Simulation summary

Q: What does r2SCAN+rVV10 give for a surface Mo atom (bonded to O and 10 Mo, and to Zn of the adsorbate; 1.2 Å below the adsorbate-free surface's top heavy atom; one of 2 alike) beside reacted ZnEt2 (split into C2H5Zn (on Mo) and C2H5 (on Mo)) on Mo(110)-(2×1) with 0.5 ML of O in threefold hollow sites (coverage 0.89 per nm²) (remark: other products may be lower)?
A: The d(Mo–O) is 2.06 angstrom, the smallest bond length d(Mo–Mo) is 2.61 angstrom, the largest bonded Mo–Mo distance is 3.20 angstrom and the surface–adsorbate Mo–Zn bond length is 2.86 angstrom.